DFT results

formula, space group, system, functional, remark, result
amorphous InGaZnO4 (cooled at 270 K/ps), -, "O atom (bonded to 2 In and 2 Ga; 2.87 Å from the defect) at an O vacancy holding one H (charge +1; as H on metal; the missing O was bonded to 1 In and 2 Zn; nearest metals Zn at 1.8 Å, In at 2.2 Å, Zn at 2.3 Å, In at 2.8 Å and Ga at 3.1 Å)", LAK on r²SCAN geometries, such values missed their lab check; a learned potential made the glass; includes a lasting rearrangement of the glass, quadrupole coupling C_Q of ¹⁷O 3.42 MHz
adlayer of NH on Si-terminated IrSi(011) (axes b < a < c), -, in-plane cell area 1.57 nm², rev-vdW-DF2, the surface itself rearranges; at best metastable in rev-vdW-DF2; the thin slab's top layer has slid, work function (17.8 per nm²) 5.22 eV; mean Bader charge per adsorbate (17.8 per nm²) -1.12 e
the reaction Ru(cymene)(chd)* + O* → Ru(cyclo[CH2CHCHCHCHCH])(cymene)* + OH* on Ru(0001), -, "chd: 1,3-cyclohexadiene, cymene: p-cymene", harmonic transition-state theory on rev-vdW-DF2, this method missed its lab check on barriers, "log10 of the forward rate constant in s⁻¹ (200 °C, per site at unit coverages) -6.1; log10 of the forward rate constant in s⁻¹ (300 °C, per site at unit coverages) -2.8; log10 of the forward rate constant in s⁻¹ (400 °C, per site at unit coverages) -0.4; log10 of the backward rate constant in s⁻¹ (300 °C, per site at unit coverages) -19.9"
pristine freestanding hexagonal SiO2 bilayer with one NO molecule on it, -, in its well within the opening, rev-vdW-DF2 on r²SCAN+rVV10 geometries, -, net spin moment 1 μB
HfO2, Pca21, "As on O's site, on the 4a site with 3 Hf + 1 O neighbours at a mean 2.21 Å", r²SCAN with HSE06 band edges, an unsure finite-size correction; the host's gap may be too narrow; this method missed its lab check, transition level above valence band (+5/+3) 2.17 eV; transition level below conduction band (+5/+3) 3.92 eV
reaction Mo(CH2CHCH2)Cp(CO)2* → Mo(CH2CHCH)Cp(CO)2* + H* on Mo(110), -, -, rev-vdW-DF2, this method puts whole depositions too far uphill, reaction energy (each species adsorbed separately) -1.14 eV
gas-phase abstraction Co(tmeda)Cl2 + H → Co(tmeda)Cl + HCl, -, tmeda: tetramethylethylenediamine, ωB97X-D3(BJ), -, Hirshfeld charge on the Co in the first product -0.02 e; H-Cl distance (new bond in the second product) 1.28 Å; H-Cl Mayer bond order (new bond in the second product) 0.99
amorphous oxide with a metal composition of In:Ga:Zn = 4:1:1, -, "O atom (bonded to 4 In; 2.77 Å from the defect) at an O vacancy holding one H (charge +1; as H on metal; the missing O was bonded to 4 In; nearest metals In at 2.0 Å, In at 2.1 Å, In at 2.2 Å, In at 2.8 Å and In at 3.7 Å)", HSE06 on r²SCAN geometries, "such values missed their lab check; a learned potential made the glass; the sign means little, as η is near 1", quadrupole coupling C_Q of ¹⁷O -3.08 MHz
TaI3_ads → TaI2_ads + I_ads on aluminum-terminated Al3Ta(110), -, -, harmonic transition-state theory on rev-vdW-DF2, this method missed its lab check on barriers, "log10 of the forward rate constant in s⁻¹ (200 °C) 8.1; log10 of the forward rate constant in s⁻¹ (300 °C) 8.8; log10 of the forward rate constant in s⁻¹ (400 °C) 9.3; log10 of the backward rate constant in s⁻¹ (300 °C, per site at unit coverages) 8.8"
Tl + Bi system (two neutral atoms in free space), -, "zero of energy at infinitely separated atoms, lowest electronic state obtained", scalar-relativistic PBE0, "not checked against measurements; lacks spin-orbit coupling, which matters here", interaction energy (2 Å apart) 5.222 eV; interaction energy (2.2 Å apart) 1.626 eV; interaction energy (2.4 Å apart) -0.236 eV; interaction energy (2.6 Å apart) -1.008 eV
Cu2O(100) with 5.6 bridging OH per nm² (a model of copper's native oxide), -, "reaction O-H* + RuO4 → O* and (RuO4·H)*, 1.43 nm² cell, gas at 10 Pa", transition-state theory on r²SCAN+rVV10, "this method missed its lab check on sticking probabilities; an electron probably moves on adsorption; its electronic state is in doubt; the product can fall back, so it assumes a further step that takes 1 s", "log10 of the net rate per site in s⁻¹, ignoring competing reactions (150 °C) -7.6; log10 of the net rate per site in s⁻¹, ignoring competing reactions (250 °C) -6.4; log10 of the net rate per site in s⁻¹, ignoring competing reactions (350 °C) -5.5; log10 of the net rate per site in s⁻¹, ignoring competing reactions (450 °C) -4.9"
GaN(10-10) clean surface, -, "neutral C atom on N's site, A = 1.32 nm² per surface cell", r²SCAN+rVV10, -, Bader charge of the C atom (in the top atomic layer) -1.26 e; Bader charge of the C atom (in the second atomic layer) -1.52 e; Bader charge of the C atom (in the third atomic layer) -1.49 e; Bader charge of the C atom (in the fourth atomic layer) -1.50 e; Bader charge of the C atom (in the sixth atomic layer) -1.50 e
c-silicon, -, "Cr–C defect pair (Cr(i)–C(Si)), lowest-energy configuration for each charge state", DFT (r2SCAN), -, "relaxation volume (charge 0) -8.7 Å³; slope of the formation energy with tensile biaxial strain in the (001) plane (charge 0, minimum over orientations) 63 meV/%; slope of the formation energy with tensile biaxial strain in the (001) plane (charge 0, maximum over orientations) 73 meV/%; slope of the formation energy with tensile strain under uniaxial stress along [110] (charge 0, minimum over orientations) -42 meV/%; slope of the formation energy with tensile strain under uniaxial stress along [110] (charge 0, maximum over orientations) 101 meV/%"
Pbca-Hf0.5Zr0.5O2 (antipolar orthorhombic polymorph), -, "film constrained in plane to the (001) net of the polar phase, biaxially strained by -2%, own lowest-energy orientation, alloy modeled by one Hf16Zr16O64 SQS", r²SCAN+rVV10, -, mean Bader charge of Hf 2.73 e; mean Bader charge of Zr 2.69 e; mean Bader charge of O -1.35 e
inward migration of F at the CoSi2(111) surface with Si termination, -, "θ_F = 2.0 atoms/nm², lowest surface minimum → lowest subsurface minimum ≤ 2.58 Å deep", r²SCAN+rVV10 on rescaled rev-vdW-DF2 geometries, not checked against measurements; the thin clean slab is slightly more stable with its upper planes slid; the saddle leads to a state with a displaced host atom, overall barrier (without zero-point energy) 4.84 eV
rock-salt magnesium oxide, -, "Ni interstitial (Ni(i)), BTE-RTA at 300 K, neutral defect density of 1e20 cm^-3", PBEsol (partly with r²SCAN force constants) + T-matrix and Boltzmann transport, "the same calculation in r2SCAN missed its lab check; rough, as an atom is too loosely held to be harmonic", phonon frequency (below which 50% of the heat is carried) 7.0 THz; phonon mean free path (below which 50% of the heat is carried) 16 nm